* Ti2V2CN3 (Cmmm): DFT-HSE06 lowest ω_opt(Γ) (< 0 if imaginary) 179.6 1/cm